Computed values

formula  symmetry  case  functional  remark  surface energy γ [J/m2]
(11-20)-oriented trigonal C1 Ga1 Mn1 Mo1 surface  P-3m1  film thickness 4.4 Å  PET-OMat-S (machine-learned potential)  -  2.1
Ba2LaRhO6  Fm-3m  (110) surface, 12.0 Å film  BLYP  doubtful: it includes the strain energy of another functional's geometry  0.9
(100)-oriented orthorhombic Sb1 Sc2 Se1 surface  Pnma  film thickness 13.5 Å  HSE06  doubtful: it includes the strain energy of another functional's geometry  1.2
(001)-oriented monoclinic F1 O3 P1 Sr1 surface  P2_1/c  film thickness 6.9 Å  HSE06  -  0.3
(11-20)-oriented rhombohedral Ag1 Al4 Ni3 surface  R3m  film thickness 5.4 Å  PBEsol  -  1.4
(110)-oriented wurtz-stannite Li2CdGeS4 surface  -  film thickness 10.2 Å  PBEsol  -  0.3
PdNi2B  Cmcm  (001) surface, 13.3 Å film  HSE03  doubtful: it includes the strain energy of another functional's geometry  1.9
(11-20)-oriented rhombohedral Br1 K1 O3 surface  R3m  film thickness 11.9 Å  r2SCAN  -  0.2
(11-20)-oriented rhombohedral Mg4 Se1 Te3 surface  R3m  film thickness 4.5 Å  PBEsol+D3(BJ)  doubtful: it includes the strain energy of another functional's geometry  0.5
(001)-oriented tetragonal Ge1 Ru1 Si1 surface  P4/nmm  film thickness 5.4 Å  LDA  doubtful: it includes the strain energy of another functional's geometry  1.3
(110)-oriented tetragonal Nb1 Ta1 W2 surface  P4/mmm  film thickness 11.3 Å  PBEsol  -  3.1
(100)-oriented monoclinic Mg2 N2 Zn1 surface  C2/m  film thickness 4.6 Å  BEEF-vdW  doubtful: it includes the strain energy of another functional's geometry  1.4